First-principles data

According to HSE06 on r²SCAN geometries, an O atom (bonded to 1 In, 1 Ga and 2 Zn; 2.74 Å from the defect) at interstitial H (charge -1; as H on metal; nearest metals Zn at 1.6 Å, Zn at 1.8 Å, In at 2.7 Å, In at 2.7 Å and Zn at 3.2 Å) in glassy InGaZnO4 (remark: such values missed their lab check; a learned potential made the glass; usually not the lowest form at this charge; includes a lasting rearrangement of the glass) has a NQCC C_Q for ¹⁷O of 3.18 MHz.